Calculated properties

compound & symmetry & theory & net magnetic moment μ [μB/atom] \\
\hline
Ti6ZnSn & P-6m2 & DFT (r2SCAN) & 0.01 \\
M23C6-type Mo2Cr21C6 & - & DFT (r2SCAN) & 0.04 \\
Cs2RuBr6 & I4/mmm, #139 & r2SCAN+rVV10 & 0.00 \\
Ce2I3Cl2 & C2/m & r2SCAN+U & 0.00 \\
Na5Os3O12 & P31m & DFT (r2SCAN) & 0.05 \\
RbCrMo2O8 & P-3, #147 & r2SCAN+U & 0.25 \\
BaLa2Ir & R-3m, #166 & DFT (r2SCAN) & 0.00 \\
MnF4 & C2/c & r2SCAN+U+rVV10 & 0.00 \\
La4IrCu3 & Pmm2, #25 & DFT (r2SCAN) & 0.05 \\
UNi2Al3 & P6/mmm, #191 & DFT (r2SCAN) & 0.00 \\
Ba4CrSn3O12 & Im-3m, #229 & r2SCAN+U & 0.10 \\
Y3PuS6 & P21/m, #11 & DFT (r2SCAN) & 0.00 \\